With Hartree-Fock, we obtain for SrGaAlSe4 in P4/nbm (remark: without LO-TO splitting) a top zone-centre optical mode of 426 cm⁻¹.